Na3SiO3(OH)·H2O in P21/c by r²SCAN -> electrons per atom (filled shells, H 1s) 0.4, band centre from the valence band top (filled shells, H 1s) -6.87 eV, electrons per atom (filled shells, Si 3p) 0.9, band centre from the valence band top (filled shells, Si 3p) -3.29 eV, electrons per atom (filled shells, O 2p) 5.2, band centre from the valence band top (filled shells, O 2p) -2.27 eV
C16H17NO5S in P-1 by r2SCAN+rVV10 -> electrons per atom (filled shells, N 2p) 3.4, band centre from the valence band top (filled shells, N 2p) -3.25 eV, electrons per atom (filled shells, S 3p) 2.7, band centre from the valence band top (filled shells, S 3p) -4.99 eV
Mg5CaNaKSi8O22F2 in C2, #5 by r²SCAN -> electrons per atom (filled shells, K 3p) 6.0, band centre from the valence band top (filled shells, K 3p) -11.47 eV, electrons per atom (filled shells, Si 3p) 0.9, band centre from the valence band top (filled shells, Si 3p) -4.72 eV, electrons per atom (filled shells, O 2p) 5.3, band centre from the valence band top (filled shells, O 2p) -2.86 eV
ullmannite-type NiSbSe by r²SCAN -> electrons per atom (filled shells, Se 4p) 4.5, band centre from the Fermi level (filled shells, Se 4p) -4.15 eV
Y2GeTaN5 in Cmc21, #36 by r²SCAN -> electrons per atom (filled shells, Ta 5d) 2.7, band centre from the valence band top (filled shells, Ta 5d) -3.72 eV, electrons per atom (filled shells, N 2p) 4.2, band centre from the valence band top (filled shells, N 2p) -2.75 eV
EuAl2As2O7 in R32 by r²SCAN -> electrons per atom (filled shells, Eu 5d) 0.7, band centre from the valence band top (filled shells, Eu 5d) -6.70 eV, electrons per atom (filled shells, Eu 4f) 7.0, band centre from the valence band top (filled shells, Eu 4f) -0.04 eV, electrons per atom (filled shells, Al 3p) 0.7, band centre from the valence band top (filled shells, Al 3p) -7.32 eV
SnNi2Ti2Sb in R3m, #160 by r²SCAN -> electrons per atom (filled shells, Ti 3d) 2.9, band centre from the Fermi level (filled shells, Ti 3d) -2.62 eV, electrons per atom (filled shells, Ni 3d) 8.9, band centre from the Fermi level (filled shells, Ni 3d) -3.15 eV, electrons per atom (filled shells, Sn 5s) 1.4, band centre from the Fermi level (filled shells, Sn 5s) -8.76 eV
PdLaP in P63/mmc, #194 by r²SCAN -> electrons per atom (filled shells, P 3p) 3.8, band centre from the Fermi level (filled shells, P 3p) -3.44 eV
Al3NiTi3Si2 in P-62m, #189 by r²SCAN -> electrons per atom (filled shells, Ti 3d) 3.0, band centre from the Fermi level (filled shells, Ti 3d) -1.83 eV, electrons per atom (filled shells, Ni 3d) 8.9, band centre from the Fermi level (filled shells, Ni 3d) -2.68 eV, electrons per atom (filled shells, Al 3p) 2.4, band centre from the Fermi level (filled shells, Al 3p) -4.14 eV
Sn3Pt4MgBa2 in P-4m2, #115 by r²SCAN -> electrons per atom (filled shells, Sn 5p) 3.0, band centre from the Fermi level (filled shells, Sn 5p) -3.12 eV
Ti5C4N in R-3m, #166 by r²SCAN -> electrons per atom (filled shells, Ti 3d) 2.6, band centre from the Fermi level (filled shells, Ti 3d) -3.58 eV, electrons per atom (filled shells, C 2p) 3.3, band centre from the Fermi level (filled shells, C 2p) -3.42 eV, electrons per atom (filled shells, N 2p) 4.2, band centre from the Fermi level (filled shells, N 2p) -4.95 eV
Ag2SeF6 in C2/m by r²SCAN -> electrons per atom (filled shells, Ag 4d) 9.9, band centre from the valence band top (filled shells, Ag 4d) -1.36 eV, electrons per atom (filled shells, Se 4p) 1.7, band centre from the valence band top (filled shells, Se 4p) -7.42 eV, electrons per atom (filled shells, F 2p) 5.5, band centre from the valence band top (filled shells, F 2p) -4.49 eV